Calculated properties

r2SCAN+D3(BJ) predicts that TiZr₂Te₂ (space group No. 63) has an average nearest-neighbor distance around Ti (CN = 10) of 3.110 Å.